Compound & Space group & Case & Theory & Result \\
\hline
cubic Y2PdAg (110) surface & Fm-3m, No. 225 & - & r²SCAN & electron work function 3.26 eV \\
tetragonal HfSi2PoO8 & I-4m2, No. 119 & gap: HSE06, wavelength: 589, thickness: 500 & r2SCAN with independent particles and HSE06's gap, where absorption reaches 1 per μm & threshold energy hν for an absorption coefficient of 1 per micron 5.31 eV \\
tetragonal ScCu2GeSi & P4/nmm, No. 129 & substrate: Fe(001) & r²SCAN & strain ε at the optimal simple lattice match with Fe(001) 5.6 %; in-plane strain for the best match to the Fe(001) substrate without symmetry breaking 5.6 %; misfit strain ε on Fe(001) (optimal simple match with symmetry preserved) 5.6 %; minimum matching area on Fe(001) within 2% lattice mismatch 74 Å² \\
trigonal BiCuMnO6 & P312, No. 149 & - & r²SCAN & mass density 7.32 g/cc; energy relative to the most stable decomposition products 94 meV/atom; cohesive energy of the solid 4.08 eV per atom; total density of states (TDOS) at E_F 0.06 per eV per atom \\
hexagonal Sr2Ir2I & P-6m2, No. 187 & face: (0 0 1) & a learned potential, on slabs that it relaxed and DFT didn't & weighted surface energy ⟨γ⟩ from the Wulff construction (slabs optimised with an ML potential, not with DFT) 0.75 J/m2; area fraction of the dominant facet family in the Wulff shape (MLIP-relaxed slabs, no DFT relaxation) 37 %; equilibrium morphology flatness from MLFF-optimised slabs without DFT re-optimisation 2.06; elongation of the Wulff construction from slabs optimized with a machine learning interatomic potential but not with DFT 1; Wulff shape sphericity (MLIP-relaxed slabs, no DFT relaxation) 0.87; proportion of the equilibrium habit covered by {001} faces, based on MLP-relaxed slabs without DFT re-relaxation 37 % \\
tetragonal Al2TeSe2 & I4_1md, No. 109 & As_{Se} defect & the study of a defect (r2SCAN+rVV10, against HSE06's band edges) & mid-gap defect formation energy in the most favourable chemical-potential limit 0.54 eV \\
cubic Sc3BeBi & Pm-3m, No. 221 & - & r2SCAN+rVV10 & formation energy from the elements -0.24 eV per atom \\
monoclinic ZrSn5S12 (001) surface & P2/m, No. 10 & - & r2SCAN+rVV10 & ionisation potential from a semi-local functional 6.54 eV; semilocal EA 5.67 eV \\